DFT results

Task: estimate the DD-PBE0 on HSE06 geometries result for H at an interstitial site next to H at an interstitial site in monoclinic HfO2 (P2_1/c) (charge -1, spin 1/2, about Ci symmetry, nucleus: O with 4 Hf at 2.13 to 2.24 Å, 4.08 Å from the atom with the most spin, mean of 2 alike) (remark: this charge is never the stable one).
Answer: ¹⁷O Fermi contact term -3.19 MHz, axial component of the ¹⁷O hyperfine tensor, (A∥ − A_iso)/2 -0.74 MHz, C_Q(¹⁷O) -0.60 MHz and ∫(ρ↑ − ρ↓) dV over the atom's Voronoi cell 0.007 electrons

Task: estimate the PBEsol on HSE06 geometries result for H at an interstitial site next to Fe at the Ga position in monoclinic Ga2O3 (charge +1, spin 5/2, on the Ga site with 6 O at a mean 2.00 Å, about Cs symmetry, nucleus: O with 3 Ga at 1.87 to 2.10 Å and 1 Fe at 1.97 Å, 1.97 Å from the atom with the most spin).
Answer: ¹⁷O Fermi contact term -11.1 MHz, axial component of the ¹⁷O hyperfine tensor, (A∥ − A_iso)/2 -3.54 MHz, C_Q(¹⁷O) -2.44 MHz and ∫(ρ↑ − ρ↓) dV over the atom's Voronoi cell 0.148 electrons

Task: estimate the DD-PBE0 on HSE06 geometries result for an O-site vacancy in theta-Al2O3 (charge -1, spin 1/2, on the O site with 3 Al at a mean 1.79 Å, about Cs symmetry, nucleus: O with 4 Al at 1.88 to 1.98 Å, 4.4 Å from the atom with the most spin, mean of 2 alike).
Answer: ¹⁷O Fermi contact term -38.3 MHz, axial component of the ¹⁷O hyperfine tensor, (A∥ − A_iso)/2 -3.57 MHz, C_Q(¹⁷O) -0.46 MHz and ∫(ρ↑ − ρ↓) dV over the atom's Voronoi cell 0.032 electrons

Task: estimate the r2SCAN on HSE06 geometries result for C at an interstitial site in monoclinic ZrO2 (charge -1, spin 1/2, about C1 symmetry, nucleus: O with 4 Zr at 2.13 to 2.34 Å, 2.62 Å from the atom with the most spin) (remark: this charge is never the stable one; in a test radical the isotropic part was over 25% off the all-electron value).
Answer: ¹⁷O Fermi contact term -6.30 MHz and axial component of the ¹⁷O hyperfine tensor, (A∥ − A_iso)/2 -3.16 MHz

Q: What does DD-PBE0 on HSE06 geometries give for Ge at the Si position next to C at the Si position in low quartz (SiO2) (charge -1, spin 1/2, about C1 symmetry, nucleus: O with 1 Si at 1.58 Å and 1 Ge at 1.80 Å, 1.8 Å from the atom with the most spin) (remark: this charge is never the stable one)?
A: The ¹⁷O Fermi contact term is -62.0 MHz, the axial component of the ¹⁷O hyperfine tensor, (A∥ − A_iso)/2 is -3.91 MHz, the C_Q(¹⁷O) is -6.49 MHz and the ∫(ρ↑ − ρ↓) dV over the atom's Voronoi cell is 0.026 electrons.

Task: estimate the HSE06 result for a vacancy of Hf next to a vacancy of O in HfZrO4 (Pc) (polar orthorhombic phase, Hf and Zr in alternate (001) planes, charge -1, spin 1/2, on the O site with 2 Hf and 1 Zr at a mean 2.11 Å, about C1 symmetry, nucleus: O with 2 Zr at 2.04 to 2.15 Å and 1 Hf at 2.07 Å, 2.72 Å from the atom with the most spin) (remark: this charge is never the stable one).
Answer: ¹⁷O Fermi contact term -3.72 MHz, axial component of the ¹⁷O hyperfine tensor, (A∥ − A_iso)/2 -2.74 MHz, C_Q(¹⁷O) 2.12 MHz, quadrupole asymmetry parameter 0.32, ∫(ρ↑ − ρ↓) dV over the atom's Voronoi cell 0.014 electrons and s-orbital spin population in the atom's PAW sphere 0.001 electrons

Task: estimate the DD-PBE0 on HSE06 geometries result for interstitial O in bixbyite In2O3 (Ia-3) (charge -1, spin 1/2, about C1 symmetry, nucleus: O with 4 In at 2.10 to 2.42 Å and 1 O at 2.23 Å, 2.23 Å from the atom with the most spin) (remark: this charge is never the stable one).
Answer: ¹⁷O Fermi contact term -71.2 MHz, axial component of the ¹⁷O hyperfine tensor, (A∥ − A_iso)/2 -43.5 MHz, C_Q(¹⁷O) -3.58 MHz and ∫(ρ↑ − ρ↓) dV over the atom's Voronoi cell 0.260 electrons

Task: estimate the PBEsol on HSE06 geometries result for H at an interstitial site next to H at an interstitial site in MgO (charge +1, spin 1/2, about D2h symmetry, nucleus: O with 6 Mg at 2.07 to 2.16 Å, 3.07 Å from the atom with the most spin, mean of 4 alike) (remark: this charge is never the stable one).
Answer: ¹⁷O Fermi contact term -14.3 MHz, axial component of the ¹⁷O hyperfine tensor, (A∥ − A_iso)/2 -2.64 MHz, C_Q(¹⁷O) -0.23 MHz and ∫(ρ↑ − ρ↓) dV over the atom's Voronoi cell 0.017 electrons

Q: What does r2SCAN on HSE06 geometries give for P at the O position in ZnGaInO4 (P2/m) (Ga and Zn ordered in rows, charge 0, spin 1/2, on the O site with 2 Ga and 2 Zn at a mean 2.03 Å, about Cs symmetry, nucleus: O with 1 Zn at 1.97 Å and 3 In at 2.15 to 2.17 Å, 3.03 Å from the atom with the most spin) (remark: this charge is never the stable one; in a test radical the isotropic part was over 25% off the all-electron value)?
A: The ¹⁷O Fermi contact term is -30.7 MHz and the axial component of the ¹⁷O hyperfine tensor, (A∥ − A_iso)/2 is -7.67 MHz.

Q: What does PBEsol on HSE06 geometries give for Mg at the Sn position in tetragonal rutile SnO2 (charge -1, spin 1/2, about Cs symmetry, nucleus: O with 2 Sn at 2.01 to 2.02 Å and 1 Mg at 2.08 Å, 2.92 Å from the atom with the most spin, mean of 2 alike)?
A: The ¹⁷O Fermi contact term is -3.07 MHz, the axial component of the ¹⁷O hyperfine tensor, (A∥ − A_iso)/2 is -9.77 MHz, the C_Q(¹⁷O) is 4.58 MHz and the ∫(ρ↑ − ρ↓) dV over the atom's Voronoi cell is 0.065 electrons.

Task: estimate the DD-PBE0 on HSE06 geometries result for N at the O position in ZnO (charge 0, spin 1/2, about Cs symmetry, nucleus: O with 4 Zn at 1.96 to 1.98 Å, 3.27 Å from the atom with the most spin, mean of 2 alike) (remark: its structure isn't quite that of the measured centre).
Answer: ¹⁷O Fermi contact term 1.15 MHz, axial component of the ¹⁷O hyperfine tensor, (A∥ − A_iso)/2 -1.18 MHz, C_Q(¹⁷O) -0.28 MHz and ∫(ρ↑ − ρ↓) dV over the atom's Voronoi cell 0.004 electrons

Task: estimate the DD-PBE0 on HSE06 geometries result for a Ti-site vacancy in anatase TiO2 (charge 0, spin 1, about C1 symmetry, nucleus: O with 3 Ti at 1.94 to 1.97 Å, 2.86 Å from the atom with the most spin) (remark: the state is in doubt).
Answer: ¹⁷O Fermi contact term -1.52 MHz, axial component of the ¹⁷O hyperfine tensor, (A∥ − A_iso)/2 -1.14 MHz, C_Q(¹⁷O) -1.00 MHz and ∫(ρ↑ − ρ↓) dV over the atom's Voronoi cell 0.011 electrons

Q: What does DD-PBE0 on HSE06 geometries give for a vacancy of O in hexagonal La2O3 (P-3m1) (charge -1, spin 1/2, on the O site with 6 La at a mean 2.73 Å, about C3v symmetry, nucleus: O with 4 La at 2.35 to 2.45 Å, 4.63 Å from the atom with the most spin, mean of 3 alike) (remark: this charge is never the stable one; the defect's images may have set the spin's place)?
A: The ¹⁷O Fermi contact term is -1.87 MHz, the axial component of the ¹⁷O hyperfine tensor, (A∥ − A_iso)/2 is -0.21 MHz, the C_Q(¹⁷O) is -0.47 MHz and the ∫(ρ↑ − ρ↓) dV over the atom's Voronoi cell is 0.003 electrons.

Q: What does HSE06 give for O at an interstitial site next to N at an interstitial site in 4H-SiC (P6_3mc) (4H polytype, charge +2, spin 1/2, about Cs symmetry, nucleus: O with 1 C at 1.43 Å and 2 Si at 1.71 to 1.74 Å, part of the defect, 2.11 Å from the atom with the most spin)?
A: The ¹⁷O Fermi contact term is -0.59 MHz, the axial component of the ¹⁷O hyperfine tensor, (A∥ − A_iso)/2 is -2.11 MHz, the C_Q(¹⁷O) is 8.88 MHz, the quadrupole asymmetry parameter is 0.74, the ∫(ρ↑ − ρ↓) dV over the atom's Voronoi cell is 0.013 electrons and the p contribution to the site's PAW-sphere spin magnetisation is 0.009 electrons.

Q: What does PBEsol on HSE06 geometries give for H at an interstitial site next to P at the Si position in Si2N2O (Cmc2_1) (charge +1, spin 1/2, about C1 symmetry, nucleus: O with 2 Si at 1.62 Å, 2.44 Å from the atom with the most spin) (remark: this charge is never the stable one)?
A: The ¹⁷O Fermi contact term is -15.7 MHz, the axial component of the ¹⁷O hyperfine tensor, (A∥ − A_iso)/2 is -3.82 MHz, the C_Q(¹⁷O) is -5.00 MHz and the ∫(ρ↑ − ρ↓) dV over the atom's Voronoi cell is 0.023 electrons.

Task: estimate the HSE06 result for Al at the Si position in hafnon (HfSiO4) (charge +1, spin 1, about C2 symmetry, nucleus: O with 1 Si at 1.63 Å and 2 Hf at 2.13 to 2.27 Å, 2.79 Å from the atom with the most spin, mean of 2 alike) (remark: a lower, rearranged state exists).
Answer: ¹⁷O Fermi contact term -1.38 MHz, axial component of the ¹⁷O hyperfine tensor, (A∥ − A_iso)/2 -2.21 MHz, C_Q(¹⁷O) -2.54 MHz, quadrupole asymmetry parameter 0.81, ∫(ρ↑ − ρ↓) dV over the atom's Voronoi cell 0.022 electrons and p contribution to the site's PAW-sphere spin magnetisation 0.021 electrons